gas-phase reaction Bi(OSiMe3)3 → Bi(OSiMe3)2 + OSiMe3
functional: PBE0-D3(BJ)
Bi-O distance to the leaving ligand in the reactant: 2.038 Å
total Wiberg-Mayer bond order to the leaving ligand: 0.73
relaxed force constant of the bond that breaks: 277 N/m
Bader charge on the leaving ligand in the reactant: -0.62 e
electronic dissociation energy to unrelaxed fragments: 372 kJ/mol

gas-phase reaction BiCl2(OSiMe3) → BiCl2 + OSiMe3
functional: PBE0-D3(BJ)
Bi-O distance to the leaving ligand in the reactant: 2.010 Å
total Wiberg-Mayer bond order to the leaving ligand: 0.80
relaxed force constant of the bond that breaks: 318 N/m
Bader charge on the leaving ligand in the reactant: -0.58 e
electronic dissociation energy to unrelaxed fragments: 345 kJ/mol